DFT results

According to HSE06, vacancy-assisted diffusion of substitutional titanium on boron sites in BN (F-43m) (zinc-blende, -2 charge state) has a migration barrier (in all three dimensions) of 5.04 eV. At the r2SCAN level, v_N× in YTa3N6 (P21/m) (in the nitrogen-rich limit, 2e position at fractional coordinates 0.47, 0.25, 0.1) shows a unrelaxed formation energy of 1.96 eV.